Simulation summary

- SnRb2As2S6 (P-3): HSEsol ΔHf -0.69 eV atom⁻¹
- Mo2FeMgO8 (P2/c): r2SCAN+U (remark: the magnetic order is undecided) magnetization M 0.33 Bohr magnetons per atom
- Mn2Cu5GeAs2 (I4/mmm): r2SCAN+rVV10 largest site-resolved magnetic moment 3.85 μB, Js 0.00 T, magnitude of the spin polarisation P at the Fermi energy 0.0 %, lowest energy among non-FM spin configurations, referenced to FM -123.3 meV per magnetic atom
- MnAcPO (P4/nmm): r2SCAN volume per atom 19.6 A^3/atom
- KCrTi2O6 (P2/m): r2SCAN+U ΔHf -2.85 eV atom⁻¹
- HfOI (Pmmn): r2SCAN+rVV10 ΔHf -2.10 eV atom⁻¹
- Ta2Sn4O9 (P3m1): r2SCAN+rVV10 ρ 6.82 g/cm3, cohesive energy Ec 5.81 eV atom⁻¹
- PdBaNaH3 (P63/mmc): HSE06 ΔHf -0.51 eV atom⁻¹
- ThCdBr6 (P-31c): r2SCAN+D4 ΔHf -1.60 eV atom⁻¹
- EuPbTe2 (P4/mmm): r2SCAN+rVV10 ρ 7.37 g/cm3, formation energy with respect to competing phases 5 meV/atom, cohesive energy Ec 3.85 eV atom⁻¹
- CrOF (P3m1): r2SCAN+rVV10 ΔHf -2.58 eV atom⁻¹
- WCa3O6 (R-3), element: Ca: the filling of voids (a learned potential's choice of filling) number of Ca atoms inserted per formula unit 1